Simulation summary

crystal; functional; remark; adsorption energy at the most stable site, relative to the isolated atom (positive = bound) [eV]; saddle-point energy for permeation relative to the free atom [eV]
one Pd atom on free-standing pristine monolayer 1T-SnS2; RPBE on r2SCAN+rVV10 geometries; the same calculation in r2SCAN+rVV10 missed its lab check; 2.38; -0.36